formula, case, functional, remark, threshold recoil energy [eV], ratio of the threshold recoil energy to the frozen-atom removal energy
bare IrO2(110) slab, "recoil ejection of O from the surface, kick along the outward normal to the O atom, which has 2 O-Ir bonds to the surface and is outermost, 1.20 nm² cell at 0 K", r²SCAN molecular dynamics, not checked against measurements; r2SCAN probably overstates the slab's magnetism, 5.76, 1.03